First-principles data

calcium zinc silicide (CaZn2Si2) (I4/mmm, #139), r2SCAN structure | PBEsol | specific Sharvin conductance, (001) plane: 0.270 ×10¹⁵ S/m² | specific Sharvin conductance, (100) plane: 0.349 ×10¹⁵ S/m² | specific Sharvin conductance, (110) plane: 0.343 ×10¹⁵ S/m² | specific Sharvin conductance, (101) plane: 0.344 ×10¹⁵ S/m² | specific Sharvin conductance, (111) plane: 0.341 ×10¹⁵ S/m²
amorphous SiO2 with 4.1 Si-CH3 per nm², etch step (*O)3Si(CH3) + HF(g) + NH3(g) → (*O)2SiF(CH3) + *OH + NH3(g) (HF breaking the Si-O back bond, with NH3 as the proton's relay), at the Si that starts bonded to O at 1.62, O at 1.64, O at 1.67 and C at 1.85 Å, whose 1.62 Å bond breaks, 1.45 nm² cell | RPBE//r²SCAN+rVV10 (remark: r2SCAN+rVV10 missed its lab check on barriers; a better way to the gas may need less; may include the release of crowding strain; one patch of a glass that a learned potential made; one site of one small amorphous model) | overall activation energy (maximum energy rise from any state to any later state, desorption included): 0.91 eV
WC (tungsten monocarbide) (P-6m2, #187), randomly distributed H_C substitutional defects, 11.8 per 100 lattice sites, or 24% of the C sites | PBEsol (remark: not fully relaxed) | volumetric mass density: 15.7 g/cm³ | ΔV/V_0 vs. the defect-free crystal with equal site count (uncertainty ≥ 0.5 percentage points): -0.7 %
amorphous In-Ga-Zn-O (In:Ga:Zn = 10:1:1), O atom (bonded to 3 In; 2.94 Å from the defect) at interstitial H (charge +1; as a hydroxyl; nearest metals Zn at 2.2 Å, In at 2.5 Å, In at 2.6 Å, In at 2.7 Å and In at 2.9 Å) | LAK on r²SCAN geometries (remark: such values missed their lab check; a learned potential made the glass; the sign means little, as η is near 1) | oxygen-17 quadrupolar coupling C_Q: 4.38 MHz
beta-trisilicon tetranitride, phosphorus-for-silicon substitution, charge 0, spin 1/2, about C1 symmetry, nucleus: P with 4 N at 1.67 to 1.81 Å, part of the defect and with the most spin | r²SCAN on HSE06 geometries (remark: this charge is never the stable one; the isotropic part lacks core polarization) | A_iso(³¹P): 759 MHz | anisotropic part of the ³¹P hyperfine tensor, (A∥ − a_iso)/2: 124 MHz
low-density a-InGaZnO4 model with ρ = 4.75 g·cm⁻³, O atom (bonded to 1 In, 1 Ga and 1 Zn at 1.81 to 2.16 Å), defect-free, quenched sample 5 | r²SCAN with semicore states (remark: such values missed their lab check; a learned potential made the glass; the sign means little, as η is near 1) | oxygen-17 quadrupolar coupling C_Q: -3.67 MHz
amorphous HfO2 with 6.7 OH per nm², reaction iPrOH → OiPr* + H* (by O-H scission; iPrOH = isopropanol), 1.19 nm² cell | ωB97M-V//r²SCAN+rVV10 (remark: not checked against measurements; one patch of a glass that a learned potential made) | reaction energy before product desorption, relative to the separated reactants: -1.10 eV
amorphous In-Ga-Zn-O (In:Ga:Zn = 3:2:1), O atom (bonded to 3 In and 1 Ga; 2.52 Å from the defect) at interstitial H (charge -1; as H on metal; nearest metals Ga at 1.8 Å, In at 2.0 Å, Zn at 2.4 Å, In at 2.5 Å and Ga at 2.8 Å) | r2SCAN (remark: such values missed their lab check; a learned potential made the glass; usually not the lowest form at this charge; includes a lasting rearrangement of the glass) | oxygen-17 quadrupolar coupling C_Q: 2.14 MHz | η_Q: 0.52
gas-phase dissociative ionization e⁻ + Rh(allyl)(CO) → Rh(CO)⁺ + allyl + 2 e⁻ | PBE0-D3(BJ)//ωB97X-D3(BJ) (remark: not checked against measurements) | minimum energy thermochemically required for the reaction at 0 K: 10.60 eV
gaseous TeO3⁺, doublet, cation of: tellurium trioxide | ωB97X-D3(BJ) | vibrational wavenumber in the harmonic approximation (mode 1 out of 6, lowest first): 175 cm-1 | vibrational wavenumber in the harmonic approximation (mode 2 out of 6, lowest first): 181 cm-1 | vibrational wavenumber in the harmonic approximation (mode 3 out of 6, lowest first): 215 cm-1 | vibrational wavenumber in the harmonic approximation (mode 4 out of 6, lowest first): 638 cm-1 | vibrational wavenumber in the harmonic approximation (mode 5 out of 6, lowest first): 674 cm-1 | vibrational wavenumber in the harmonic approximation (mode 6 out of 6, lowest first): 688 cm-1
gaseous AlCl2(SMe) | PBE0-D3(BJ) | Al-Cl bond length (central atom to ligand): 2.077 Å | Al-S bond length (central atom to ligand): 2.150 Å | q(Al) of the central atom, IAO: 0.93 e | q(Al) of the central atom from Bader analysis: 2.34 e
Cu (Fm-3m), solute Al on the (111) surface, unreconstructed, with the B step (close-packed, with a triangular microfacet), on the vicinal (332) surface with terraces 11.7 Å wide, one Al per 7.6 Å of step, relative to Al in place of a top-layer Cu atom in the terrace's middle | PBEsol (remark: not checked against measurements; sensitive to the k-mesh) | substitutional site energy at a step-edge Cu position: 0.05 eV | relative energy of the solute on a first-layer Cu lattice site at the base of the step: 0.11 eV | energy of the adatom site at the step, with the extra Cu atom at its bulk chemical potential: 0.53 eV | site energy of the solute adsorbed on the terrace, with a bulk reservoir for the extra copper atom: 1.31 eV